Sr4ThO10(101) surface (space group I4/m, tetragonal) | r²SCAN | specific surface energy 0.61 J m-2
barium zinc sulfide (BaZnS2) (space group C2/c, monoclinic), (010) face | r2SCAN+rVV10 | specific surface energy 0.41 J m-2
Cu3Ge2Nb2O12(101) surface (space group C2/m, monoclinic) | r2SCAN+U | specific surface energy 1.11 J m-2
BeAl2SnN4 (space group Cm), (021) surface | r²SCAN (remark: may be polar) | specific surface energy 2.28 J m-2